Relaxed structures from a DFT study of interstitial O near the interface of amorphous Al2O3 on amorphous InGaZnO4

They can include metastable forms and reference structures, such as a clean host or a free molecule. Learned potentials proposed many of the starting structures, and made any amorphous part.

A periodic cell (Al52Ga20In20O159Zn20), relaxed in r2SCAN:
271
Lattice="11 0 0 0 11 0 0 0 25.6374" pbc="T T T"
O 7.514 9.575 0.109
Ga 8.303 3.723 0.287
O 0.288 9.936 0.25
In 2.582 3.951 0.489
O 5.699 7.188 0.649
Zn 6.887 0.297 0.673
Zn 3.557 0.523 0.693
In 9.349 9.244 0.933
O 8.998 5.299 1.034
Ga 5.691 5.304 1.075
In 10.956 6.123 1.104
In 3.575 7.513 1.106
O 1.368 7.713 1.142
O 5.845 3.222 1.173
O 3.838 5.39 1.318
O 3.099 2.211 1.63
O 9.091 2.681 1.623
O 3.33 9.779 1.589
Zn 10.994 2.91 1.667
O 0.436 0.981 1.761
Zn 1.456 9.613 1.872
O 0.936 4.507 2.185
O 5.759 0.279 2.314
O 8.609 7.882 2.388
O 8.794 10.727 2.42
Ga 5.77 2.103 2.571
O 9.841 7.186 2.846
O 6.411 5.52 2.869
Zn 8.427 5.559 2.897
Ga 10.39 0.304 3.1
O 4.375 7.692 3.096
Ga 2.844 2.037 3.427
Zn 8.845 2.789 3.537
O 0.393 9.712 3.529
In 4.303 9.865 3.475
O 7.138 2.037 3.813
O 1.212 6.757 3.796
O 4.596 2.67 3.907
Zn 5.043 4.679 4.021
Ga 1.389 4.892 3.973
O 2.917 0.353 4.091
In 6.17 7.349 4.249
Ga 10.916 7.983 4.17
In 7.431 10.896 4.152
O 1.611 3.002 4.335
O 9.326 4.467 4.299
Zn 3.057 7.08 4.387
O 10.114 1.443 4.515
O 6.057 9.404 4.467
O 3.247 5.129 4.579
Zn 1.667 10.24 5.048
O 2.997 8.857 5.143
O 7.932 6.882 5.191
Ga 5.72 2.383 5.518
O 8.819 10.026 5.505
O 6.199 4.186 5.562
Zn 0.106 2.968 5.653
O 0.859 4.898 5.891
O 6.638 0.882 5.97
In 8.308 4.962 6.024
O 10.747 8.151 5.953
O 5.038 6.818 6.052
In 2.796 4.014 6.388
In 9.784 0.536 6.525
O 4.138 2.292 6.596
In 8.702 8.227 6.697
O 0.856 10.749 6.734
Zn 0.333 6.469 6.849
O 9.711 2.631 7.036
In 3.929 8.297 6.956
Zn 2.715 0.916 7.146
O 1.478 2.518 7.174
Zn 5.646 5.401 7.348
O 4.164 10.397 7.334
O 9.463 6.254 7.463
O 1.804 7.631 7.632
In 6.353 10.82 7.7
O 7.42 4.431 7.84
O 7.03 8.811 7.838
Ga 0.804 9.224 7.825
O 4.005 4.498 8.021
O 8.44 0.401 8.175
In 8.079 2.546 8.529
Ga 4.409 2.705 8.556
O 10.114 9.014 8.608
O 6.07 1.87 8.653
In 0.241 3.039 8.806
O 3.314 1.166 9.131
Zn 8.537 5.496 9.075
O 4.205 8.324 9.071
O 5.91 6.118 9.248
Ga 3.865 10.211 9.241
O 1.936 9.742 9.308
O 10.938 1.101 9.524
Zn 2.254 7.61 9.599
O 9.44 3.79 9.668
In 6.304 8.141 9.69
O 5.68 10.397 9.851
O 1.693 3.89 10.004
In 9.347 10.939 10.037
Zn 1.625 0.478 10.109
Ga 9.987 7.89 10.133
O 8.312 7.064 10.245
Ga 4.687 5.279 10.319
O 4.537 3.412 10.377
O 0.485 6.911 10.382
Zn 6.092 1.28 10.569
O 8.044 1.515 10.601
O 3.196 6.395 10.765
Ga 2.879 2.986 11.183
O 9.76 9.357 11.301
In 1.208 5.311 11.599
O 2.162 1.382 11.683
In 9.189 2.849 11.733
O 3.384 9.355 11.802
O 5.437 5.918 12.002
Zn 7.526 6.279 11.985
Ga 4.224 7.497 11.966
O 5.897 8.474 11.965
O 5.195 1.225 12.245
O 10.963 3.665 12.265
O 8.12 4.535 12.398
Zn 5.011 10.322 12.359
O 2.84 4.211 12.531
O 10.108 1.047 12.738
Ga 0.929 1.262 13.026
Ga 9.801 8.938 13.105
O 8.306 7.75 13.222
Ga 2.295 9.12 13.306
Zn 4.354 4.884 13.418
O 0.551 8.277 13.408
O 3.262 7.36 13.5
O 0.6 5.609 13.642
Ga 5.925 2.032 13.686
O 7.781 2.178 13.757
Ga 6.695 8.441 13.77
O 1.532 10.749 13.895
O 5.873 3.838 14.018
Al 0.067 3.991 14.056
Al 7.75 4.056 14.055
O 6.255 10.196 14.056
O 0.979 2.497 14.34
Al 0.657 6.987 14.641
O 9.494 9.936 14.598
In 9.312 1.068 14.776
O 9.439 3.799 14.838
O 7.472 5.582 15.032
O 3.126 9.243 15.095
O 5.742 7.612 15.219
O 4.131 5.702 15.332
Al 3.654 7.517 15.317
O 5.32 1.451 15.376
O 10.216 7.242 15.607
Al 1.953 10.445 15.633
O 1.984 6.787 15.741
Al 6.188 10.931 15.662
O 3.076 3.406 15.827
Al 5.831 5.693 15.819
Al 8.652 6.494 16.04
Al 1.413 2.523 16.081
O 0.671 4.269 16.081
Al 2.459 5.057 16.076
Al 9.839 8.98 16.068
O 7.83 0.313 16.216
O 2.253 0.999 16.308
Al 4.6 2.765 16.408
O 8.193 8.247 16.357
O 0.48 9.671 16.368
O 10.534 1.873 16.478
Al 9.823 3.578 16.662
O 5.747 4.106 16.772
O 5.537 9.755 16.791
Al 6.518 8.222 16.93
O 8.075 2.812 17.236
O 8.931 5.15 17.189
O 3.967 7.671 17.289
O 6.649 6.394 17.364
Al 7.283 4.327 17.62
O 2.739 10.17 17.709
Al 7.899 1.154 17.77
O 2.526 5.219 17.85
Al 4.199 9.316 17.848
O 4.298 1.942 17.926
Al 2.638 1.059 18.144
O 1.542 2.586 18.058
Al 0.994 9.592 18.08
Al 2.737 6.884 18.328
O 10.319 3.52 18.497
O 6.486 0.538 18.644
Al 10.884 1.794 18.631
Al 1.156 4.313 18.63
O 1.377 7.955 18.563
O 10.188 9.102 18.552
O 6.746 8.508 18.712
O 0.869 0.213 18.83
O 9.32 0.818 18.758
O 0.12 5.756 18.89
Al 7.205 6.794 19.144
Al 9.459 5.055 19.211
O 7.47 4.748 19.33
O 8.944 6.842 19.329
Al 10.697 7.447 19.273
Al 5.12 1.523 19.466
O 4.554 9.352 19.637
Al 9.478 10.306 19.655
Al 6.383 9.976 19.791
O 3.336 0.903 19.889
O 3.462 6.75 19.941
O 1.88 4.25 20.335
O 0.443 1.925 20.445
O 5.989 2.812 20.447
O 5.953 6.4 20.35
O 7.993 10.177 20.515
Al 0.971 0.211 20.718
Al 4.843 7.771 20.748
Al 6.156 4.633 20.783
O 5.568 0.362 20.876
O 9.767 4.722 20.946
O 2.065 9.769 20.853
Al 3.755 10.486 20.943
Al 2.948 5.483 21.048
O 0.103 7.489 21.005
O 10.443 10.378 21.087
Al 1.303 3.007 21.467
O 6.198 8.787 21.468
O 4.378 4.583 21.621
Al 6.59 1.667 21.812
Al 0.054 5.792 21.816
Al 1.663 8.18 21.773
O 3.605 8.24 22.013
Al 7.591 9.621 22.143
O 8.264 2.335 22.237
O 1.824 6.284 22.151
O 7.192 4.86 22.3
Al 8.869 4.182 22.383
O 0.998 0.482 22.539
O 2.695 2.466 22.496
O 0.439 3.979 22.629
O 3.865 10.941 22.752
Al 4.143 3.387 22.907
Al 10.612 10.248 22.874
O 6.984 0.112 23.01
O 9.063 9.084 22.998
O 5.614 2.424 23.118
O 9.799 5.949 23.108
Al 2.473 0.866 23.308
O 0.769 8.866 23.285
O 5.022 6.43 23.599
Al 4.127 7.891 23.641
Al 6.581 5.762 23.71
Al 5.343 10.822 23.741
Al 9.275 7.468 23.773
Al 8.693 1.706 23.858
O 9.995 0.527 24.202
O 9.318 3.528 24.185
O 7.573 7.177 24.195
O 5.326 9.118 24.245
Al 0.101 3.931 24.32
O 4.058 3.499 24.674
O 2.817 8.027 24.782
O 2.157 0.55 24.972
Al 5.704 2.667 25.011
Al 1.046 8.404 25.022
O 6.691 4.606 25.094
O 5.176 0.833 25.206
O 7.5 1.969 25.173
O 1.016 5.147 25.184
O 10.252 7.697 25.25
Al 6.54 8.235 25.196
O 0.581 2.591 25.361
Al 0.461 0.767 25.521

A periodic cell (Al52Ga20In20O159Zn20), relaxed in r2SCAN:
271
Lattice="11 0 0 0 11 0 0 0 25.6374" pbc="T T T"
O 7.566 9.482 0.187
O 0.289 9.892 0.203
Ga 8.256 3.704 0.273
In 2.533 3.917 0.531
O 5.712 7.176 0.65
Zn 6.871 0.215 0.673
Zn 3.528 0.557 0.698
Ga 5.633 5.272 1.049
O 8.973 5.302 0.972
In 3.578 7.518 1.047
In 9.415 9.118 0.996
In 10.972 6.123 1.146
O 1.4 7.689 1.098
O 5.843 3.211 1.188
O 3.799 5.392 1.25
O 9.009 2.666 1.619
Zn 10.924 2.83 1.596
O 3.317 9.829 1.594
O 0.324 0.915 1.724
O 3.038 2.191 1.687
Zn 1.451 9.579 1.83
O 0.817 4.405 2.179
O 5.802 0.271 2.335
O 9.642 7.553 2.404
O 8.798 10.511 2.535
Ga 5.893 2.086 2.593
Zn 8.315 5.936 2.634
O 6.37 5.594 2.827
Ga 10.397 0.184 3.131
O 4.201 7.698 3.064
Ga 2.899 2.056 3.502
Zn 8.962 2.745 3.537
O 0.407 9.608 3.482
In 4.198 9.883 3.509
O 0.915 6.589 3.682
O 7.262 1.991 3.83
O 4.691 2.644 3.915
Ga 10.609 7.879 3.971
Zn 5.154 4.642 4.074
Ga 0.765 4.758 4.068
O 2.855 0.373 4.241
Zn 2.757 6.975 4.21
In 7.408 10.833 4.214
In 5.896 7.318 4.276
O 1.749 3.117 4.422
O 9.982 4.043 4.497
O 5.952 9.391 4.463
O 10.195 1.27 4.583
O 8.716 6.192 4.555
O 3.51 5.282 4.723
O 7.939 7.407 4.869
O 2.93 8.725 5.119
Zn 1.545 10.063 5.061
Ga 5.792 2.388 5.549
O 6.457 4.134 5.51
Zn 0.215 2.696 5.641
O 8.729 10.073 5.679
O 10.679 8.143 5.761
O 6.648 0.864 6.008
O 0.949 5.001 6.027
In 8.621 4.631 6.086
O 5.306 6.905 6.244
In 2.834 4.104 6.327
O 4.181 2.354 6.566
In 9.775 0.506 6.693
Zn 0.343 6.606 6.787
In 8.767 8.264 6.786
O 0.863 10.741 6.758
In 3.915 8.262 6.923
Zn 2.799 0.916 7.014
O 9.655 2.675 7.039
O 1.517 2.517 7.157
O 4.18 10.371 7.307
Zn 5.765 5.382 7.385
O 9.418 6.246 7.375
O 1.81 7.704 7.641
In 6.413 10.823 7.761
O 7.468 4.407 7.857
O 7.087 8.834 7.916
Ga 0.87 9.304 7.936
O 4.072 4.528 8.031
O 8.472 0.414 8.384
Ga 4.399 2.724 8.522
O 10.167 8.909 8.533
O 6.058 1.879 8.647
In 8.078 2.549 8.617
In 0.277 3.115 8.757
O 3.328 1.184 9.057
Zn 8.518 5.554 9.054
O 4.211 8.312 9.058
Ga 3.871 10.212 9.207
O 5.994 6.101 9.311
O 10.931 1.138 9.412
O 1.968 9.786 9.391
Zn 2.284 7.593 9.6
O 9.495 3.861 9.664
In 6.3 8.148 9.704
O 5.639 10.423 9.902
Zn 1.647 0.607 10.001
O 1.7 3.926 10.018
Ga 10.009 7.931 10.128
Ga 4.706 5.266 10.298
O 8.351 7.082 10.259
In 9.398 0.185 10.404
O 4.542 3.394 10.392
O 0.513 6.954 10.421
Zn 5.995 1.373 10.57
O 7.95 1.704 10.684
O 3.216 6.368 10.762
Ga 2.878 3.023 11.198
O 9.76 9.369 11.312
O 2.178 1.399 11.645
In 1.216 5.343 11.626
In 9.197 3.023 11.707
O 3.411 9.309 11.811
O 5.432 5.896 12.018
Zn 7.504 6.333 11.975
Ga 4.233 7.469 11.98
O 5.922 8.443 11.974
O 5.18 1.213 12.275
O 0.012 3.645 12.297
Zn 5.035 10.306 12.3
O 8.13 4.618 12.45
O 10.093 1.003 12.484
O 2.814 4.205 12.582
Ga 0.901 1.245 12.934
Ga 9.806 8.925 13.114
O 8.313 7.758 13.253
Ga 2.291 9.097 13.281
Zn 4.368 4.863 13.417
O 0.545 8.267 13.423
O 3.243 7.327 13.499
O 0.545 5.616 13.648
Ga 5.952 2.004 13.696
O 7.815 2.178 13.76
Ga 6.697 8.443 13.791
O 1.51 10.741 13.83
O 5.885 3.811 14.018
Al 0.066 3.986 14.097
Al 7.741 4.068 14.076
O 6.267 10.197 14.056
O 0.808 2.369 14.349
O 9.515 9.972 14.589
Al 0.636 6.985 14.661
In 9.328 1.084 14.767
O 9.419 3.799 14.856
O 7.452 5.585 15.05
O 3.095 9.232 15.078
O 5.719 7.605 15.22
O 4.119 5.684 15.33
Al 3.633 7.505 15.309
O 5.334 1.443 15.386
O 10.203 7.258 15.635
Al 1.918 10.446 15.571
O 1.971 6.765 15.744
Al 6.194 10.92 15.667
O 3.056 3.371 15.782
Al 5.812 5.697 15.828
O 0.676 4.241 16.006
Al 8.637 6.502 16.046
Al 1.387 2.49 16.067
Al 2.456 5.03 16.054
Al 9.818 9.003 16.087
O 7.837 0.306 16.216
O 2.235 0.976 16.288
O 8.164 8.26 16.333
O 0.474 9.679 16.346
Al 4.586 2.754 16.395
O 10.503 1.862 16.508
Al 9.778 3.56 16.673
O 5.722 4.105 16.774
O 5.523 9.746 16.787
Al 6.499 8.216 16.93
O 8.05 2.812 17.239
O 8.916 5.147 17.191
O 3.951 7.66 17.279
O 6.637 6.391 17.368
Al 7.257 4.331 17.621
O 2.734 10.169 17.72
Al 7.883 1.15 17.769
O 2.509 5.192 17.83
Al 4.184 9.306 17.841
O 4.276 1.937 17.915
O 1.529 2.576 18.035
Al 2.625 1.044 18.132
Al 0.995 9.59 18.055
Al 2.715 6.864 18.307
O 10.312 3.516 18.484
O 1.361 7.948 18.535
O 10.165 9.097 18.501
O 6.465 0.533 18.633
Al 10.866 1.782 18.616
Al 1.149 4.295 18.638
O 6.736 8.5 18.708
O 0.85 0.204 18.813
O 9.299 0.815 18.759
O 0.114 5.746 18.868
Al 7.195 6.786 19.147
Al 9.45 5.05 19.197
Al 10.688 7.439 19.245
O 7.456 4.746 19.329
O 8.935 6.838 19.314
Al 5.098 1.516 19.458
O 4.545 9.342 19.626
Al 9.464 10.291 19.634
Al 6.369 9.97 19.784
O 3.321 0.896 19.882
O 3.441 6.731 19.924
O 1.868 4.236 20.335
O 5.934 6.388 20.343
O 0.433 1.915 20.428
O 5.968 2.806 20.439
O 7.981 10.166 20.5
Al 0.96 0.199 20.701
Al 4.829 7.763 20.725
Al 6.138 4.622 20.782
O 2.055 9.757 20.83
O 5.554 0.354 20.868
O 9.762 4.701 20.922
Al 3.742 10.475 20.934
Al 2.938 5.471 21.048
O 0.097 7.474 20.975
O 10.436 10.354 21.06
Al 1.284 2.99 21.467
O 6.185 8.776 21.454
O 4.362 4.572 21.638
Al 1.652 8.169 21.749
Al 6.574 1.662 21.804
Al 0.043 5.777 21.794
O 3.599 8.232 21.988
O 1.809 6.275 22.142
Al 7.578 9.61 22.128
O 8.245 2.328 22.224
O 7.179 4.846 22.288
Al 8.864 4.181 22.373
O 0.985 0.467 22.52
O 2.676 2.451 22.492
O 0.417 3.965 22.624
O 3.851 10.924 22.747
Al 4.119 3.37 22.925
Al 10.595 10.227 22.851
O 6.977 0.102 23.001
O 9.047 9.061 22.972
O 5.587 2.395 23.118
O 9.77 5.925 23.067
O 0.762 8.852 23.246
Al 2.454 0.849 23.301
O 5.019 6.436 23.597
Al 4.141 7.906 23.613
Al 6.568 5.745 23.698
Al 9.271 7.445 23.746
Al 5.333 10.825 23.731
Al 8.672 1.689 23.843
O 9.972 0.502 24.168
O 9.292 3.516 24.179
O 7.574 7.146 24.185
O 5.356 9.117 24.234
Al 0.079 3.912 24.32
O 4.027 3.448 24.697
O 2.828 8.058 24.74
O 2.141 0.539 24.964
Al 5.686 2.634 25.02
Al 1.042 8.376 24.98
O 6.65 4.58 25.076
O 5.169 0.803 25.219
O 7.478 1.939 25.16
O 0.993 5.114 25.201
O 10.277 7.651 25.191
Al 6.553 8.21 25.184
O 0.544 2.543 25.326
Al 0.427 0.716 25.489

A periodic cell (Al52Ga20In20O159Zn20, charge -1, net moment 1 μB), relaxed in r2SCAN:
271
Lattice="11 0 0 0 11 0 0 0 25.6374" pbc="T T T"
O 5.221 6.94 0.066
Ga 8.279 3.655 0.174
O 0.206 9.912 0.241
In 2.448 3.826 0.508
Zn 6.905 0.243 0.746
Zn 3.492 0.513 0.69
O 8.999 5.249 0.833
Ga 5.45 5.152 0.925
O 5.682 3.157 1.102
In 10.94 6.092 1.131
In 9.171 9.001 1.139
In 3.369 7.388 1.177
O 1.293 7.73 1.186
O 3.654 5.258 1.428
O 8.975 2.661 1.592
O 3.244 9.822 1.614
O 2.997 2.139 1.693
Zn 10.882 2.873 1.705
O 7.202 7.921 1.677
O 0.298 0.951 1.751
Zn 1.365 9.688 1.839
O 0.842 4.462 2.214
Zn 8.114 6.228 2.199
O 5.736 0.254 2.365
Ga 5.654 2.103 2.542
O 9.787 7.414 2.496
O 8.698 10.573 2.511
O 6.268 5.476 2.627
O 4.267 7.722 3.037
Ga 10.297 0.249 3.122
Ga 2.751 2.033 3.508
Zn 8.749 2.941 3.48
O 0.38 9.711 3.531
In 4.168 9.904 3.493
O 7.062 2.112 3.736
O 1.263 6.76 3.775
In 6.209 7.471 3.778
O 4.52 2.686 3.893
Zn 4.96 4.759 3.915
Ga 10.832 7.89 3.936
Ga 1.365 4.91 3.996
In 7.308 10.979 4.161
O 2.841 0.381 4.261
O 1.539 3.039 4.39
O 10.013 1.425 4.482
O 9.553 4.278 4.525
O 3.217 5.133 4.627
Zn 3.086 7.082 4.564
O 5.906 9.438 4.599
O 7.931 6.951 4.792
Zn 1.588 10.08 5.104
O 3.081 8.873 5.226
O 6.182 4.285 5.399
Ga 5.715 2.495 5.454
O 8.69 10.118 5.492
Zn 10.905 3.159 5.574
O 10.587 8.122 5.703
In 8.193 5.095 5.807
O 5.166 6.807 5.803
O 6.695 1.054 5.971
O 0.867 4.984 5.968
In 8.561 8.253 6.401
In 9.816 0.548 6.465
In 2.749 4.098 6.469
O 4.203 2.439 6.613
In 4.708 8.617 6.622
Zn 0.16 6.567 6.771
O 0.816 10.735 6.761
Zn 2.779 1.007 7.042
O 9.831 2.571 7.13
O 1.548 2.539 7.214
Zn 5.629 5.443 7.203
O 4.301 10.604 7.235
O 9.219 6.41 7.318
O 6.844 8.852 7.59
O 7.401 4.418 7.662
O 1.494 7.646 7.684
In 6.451 10.992 7.71
Ga 0.817 9.318 7.97
O 4.056 4.6 8.074
O 8.492 0.435 8.163
In 8.131 2.611 8.462
Ga 4.449 2.757 8.56
O 6.129 1.946 8.708
O 10.12 9.162 8.745
In 0.267 3.068 8.798
O 4.269 8.37 8.779
Zn 8.367 5.59 8.944
O 3.386 1.209 9.116
Ga 3.909 10.242 9.083
O 6.029 6.158 9.155
Zn 2.408 7.523 9.343
O 2.041 9.832 9.327
O 9.406 3.894 9.612
In 6.312 8.203 9.603
O 10.996 1.218 9.743
O 5.725 10.393 9.791
O 1.728 3.966 9.976
In 9.432 10.94 10.007
Zn 1.737 0.565 10.147
Ga 4.743 5.327 10.195
O 8.306 7.144 10.211
Ga 10.011 7.933 10.178
O 4.571 3.466 10.38
O 0.512 6.973 10.432
Zn 6.155 1.282 10.579
O 8.104 1.492 10.607
O 3.296 6.49 10.662
Ga 2.901 3.079 11.171
O 9.773 9.39 11.373
In 9.231 2.881 11.636
In 1.245 5.404 11.573
O 2.245 1.471 11.752
O 5.491 5.942 11.92
Zn 7.553 6.28 11.93
Ga 4.266 7.531 11.947
O 3.42 9.369 11.859
O 5.933 8.507 11.955
O 10.997 3.718 12.149
O 5.271 1.233 12.254
O 8.19 4.55 12.415
Zn 5.037 10.341 12.384
O 2.862 4.331 12.499
O 10.18 1.179 12.846
Ga 1.012 1.325 13.102
Ga 9.826 8.912 13.136
O 8.333 7.715 13.244
Ga 2.317 9.126 13.33
Zn 4.397 4.968 13.38
O 3.336 7.315 13.501
O 0.593 8.273 13.462
Ga 5.952 2.075 13.699
O 0.617 5.598 13.679
O 7.801 2.215 13.846
Ga 6.72 8.43 13.761
Al 0.022 3.991 13.89
O 1.565 10.776 13.937
O 5.89 3.887 13.999
Al 7.799 4.07 14.066
O 6.292 10.186 14.062
O 1.051 2.653 14.373
O 9.511 9.919 14.619
Al 0.696 6.969 14.678
In 9.331 1.06 14.803
O 9.523 3.874 14.863
O 7.504 5.559 15.074
O 3.139 9.218 15.099
O 5.776 7.596 15.23
Al 3.697 7.502 15.327
O 5.337 1.451 15.373
O 4.169 5.696 15.388
O 10.255 7.221 15.645
Al 1.984 10.432 15.68
Al 6.22 10.93 15.658
Al 5.865 5.664 15.845
O 2.027 6.772 15.764
O 3.093 3.422 15.918
Al 1.423 2.544 16.137
Al 8.694 6.466 16.059
Al 9.854 8.959 16.08
O 7.855 0.294 16.233
Al 2.54 5.086 16.191
O 2.258 1.01 16.316
Al 4.617 2.738 16.433
O 8.22 8.21 16.384
O 0.495 9.642 16.394
O 10.564 1.879 16.453
O 0.742 4.283 16.486
Al 9.866 3.574 16.702
O 5.777 4.069 16.792
O 5.576 9.753 16.783
Al 6.533 8.203 16.945
O 8.11 2.787 17.228
O 8.958 5.139 17.233
O 4.028 7.69 17.338
O 6.662 6.365 17.404
Al 7.316 4.298 17.63
O 2.738 10.145 17.661
Al 7.924 1.135 17.786
O 4.31 1.877 17.926
Al 4.242 9.355 17.861
O 2.634 5.27 17.972
O 1.548 2.514 18.138
Al 1.022 9.542 18.098
Al 2.642 1.028 18.169
Al 1.141 4.301 18.495
Al 2.884 6.926 18.474
O 10.287 3.456 18.562
O 1.425 7.911 18.627
O 10.206 9.033 18.563
O 6.524 0.536 18.678
Al 10.9 1.755 18.712
O 6.801 8.496 18.722
O 9.347 0.751 18.761
O 0.89 0.15 18.869
O 0.104 5.705 18.952
Al 7.214 6.795 19.171
Al 10.717 7.391 19.24
O 7.506 4.673 19.349
Al 9.446 4.978 19.286
O 8.962 6.8 19.433
Al 5.121 1.469 19.465
O 4.589 9.508 19.58
Al 9.467 10.238 19.666
Al 6.366 9.916 19.815
O 3.337 0.897 19.923
O 3.543 6.769 20.119
O 1.818 4.19 20.299
O 5.952 2.794 20.432
O 6.025 6.329 20.397
O 0.395 1.837 20.512
O 7.988 10.127 20.551
Al 0.986 0.13 20.744
Al 6.182 4.576 20.779
O 5.594 0.351 20.92
O 2.122 9.718 20.877
Al 3.808 10.456 20.95
O 9.727 4.605 21.026
Al 2.905 5.389 20.971
O 0.156 7.42 21.038
O 10.473 10.237 21.076
Al 4.967 7.44 21.349
Al 1.277 2.965 21.461
O 6.181 8.774 21.536
O 4.305 4.513 21.615
Al 6.513 1.661 21.787
Al 10.973 5.663 21.905
Al 1.799 8.238 21.92
O 1.736 6.295 22.035
O 8.19 2.222 22.22
Al 7.593 9.576 22.185
O 7.166 4.782 22.32
O 3.593 8.261 22.27
Al 8.766 3.994 22.404
O 0.997 0.373 22.549
O 2.651 2.382 22.48
O 0.516 3.995 22.663
O 3.9 10.913 22.788
Al 4.074 3.32 22.895
Al 10.595 10.177 22.887
O 5.183 6.587 23.028
O 9.061 9.007 22.975
O 7.032 0.096 23.089
O 5.553 2.379 23.108
O 9.777 5.998 23.131
Al 2.46 0.79 23.318
O 0.756 8.822 23.311
Al 6.588 5.788 23.701
Al 8.432 1.334 23.782
Al 5.342 10.748 23.832
Al 9.21 7.449 23.864
Al 4.222 7.819 23.924
O 9.935 0.46 24.123
O 9.276 3.543 24.122
Al 0.029 3.905 24.335
O 7.531 7.153 24.36
O 5.359 9.107 24.454
O 3.98 3.513 24.652
O 2.725 7.9 24.819
O 2.089 0.554 24.979
Al 5.642 2.622 24.98
O 6.568 4.544 25.012
O 7.44 1.94 25.14
Al 0.961 8.391 25.073
O 5.129 0.82 25.235
O 0.977 5.108 25.191
O 10.216 7.668 25.286
O 0.493 2.557 25.374
Al 0.36 0.716 25.514
O 7.641 9.709 25.543
Al 6.579 8.201 25.575
